Calculated properties

At the r²SCAN ΔSCF on r²SCAN+rVV10 geometries level, a C atom (in a molecule with no bond to the surface; bonded to O and 2 C; one of 4 alike) of intact adsorbed Ni(acac)2 on SiO₂(101) (α-cristobalite, single SiOH: 4.9 nm⁻²) (surface concentration Γ = 0.61 nm⁻²) (remark: its lab check passed, but had no case like this; less sure, as electrons probably drifted into a level that the hole pulls down) shows an EB(C 1s) (adsorbate-free surface E_vac = 0, calibrated to one experimental line) of 292.53 eV.

According to PBEsol ΔSCF on r²SCAN+rVV10 geometries, a C atom (in a molecule with no bond to the surface; bonded to 2 H, N and C; one of 2 alike) of intact adsorbed SiMe3(NEt2) on amorphous Al₂O₃ bearing 7.2 OH groups per square nanometer (surface concentration Γ = 0.90 nm⁻²) (remark: its lab check passed, but had no case like this; one small patch, and a learned potential made the glass; the surface is metastable, as it has a lower form) has an EB(C 1s) (adsorbate-free surface E_vac = 0, calibrated to one experimental line) of 290.68 eV.